Simulation summary

r2SCAN predicts that VW3 (Fm-3m) has an ω_log (r2SCAN) of 21.1 meV and a λ⟨ω²⟩ (r2SCAN) of 109 meV².
r2SCAN predicts that Ti2AsTe2 (R-3m) has an ω_log (r2SCAN) of 18.7 meV and a λ⟨ω²⟩ (r2SCAN) of 153 meV².